Simulation summary

CdMg2S4Zn (space group Cm) was studied in hybrid DFT (HSE06), where its volume equals 22.6 Å³ per atom.

SnZr8 (space group I4/mmm) was studied in MACE-MPA-0 (machine-learned potential), where its volume equals 22.7 Å³ per atom.

Within DFT-PBEsol, CsK3V4N8 (space group P-4m2) is found to have a volume of 17.3 Å³ per atom.

Within DFT-PBEsol, Se2Y3 (space group R-3m) is found to have a volume of 25.5 Å³ per atom.